{"formula": "La2ZnMnO6", "sg": "C2/m, No. 12", "xc": "r²SCAN+U", "remark": "has imaginary modes", "most imaginary phonon frequency [cm-1]": -51, "highest phonon frequency [cm-1]": 693}
{"formula": "TbAgSe2", "sg": "I4_1md, No. 109", "case": "holes in the valence band", "xc": "hybrid DFT (HSE06)", "Seebeck coefficient at 300 K (doping 1e+18 per cm³) [μV/K]": 552, "Seebeck coefficient at 300 K (doping 1e+19 per cm³) [μV/K]": 355, "Seebeck coefficient at 300 K (doping 1e+20 per cm³) [μV/K]": 168, "Seebeck coefficient at 300 K (doping 1e+21 per cm³) [μV/K]": 31}
{"formula": "NaSH", "sg": "P2_1/m, No. 11", "case": "CB electrons", "xc": "r²SCAN with spin–orbit coupling", "highest power factor over relaxation time (with a coefficient of at least 100 microvolt per K, 300 K) [×10¹⁰ W/(m K² s)]": 3.0, "highest power factor over relaxation time (with a coefficient of at least 100 microvolt per K, 600 K) [×10¹⁰ W/(m K² s)]": 15}
{"formula": "Ba2VSe4", "sg": "P2_1/m, No. 11", "xc": "hybrid DFT (HSE06)", "electronic permittivity": 6.05, "refractive index": 2.46, "birefringence": 0.282, "reflectance below the gap": 0.178, "electronic polarisability [Å³ per formula unit]": 31.5}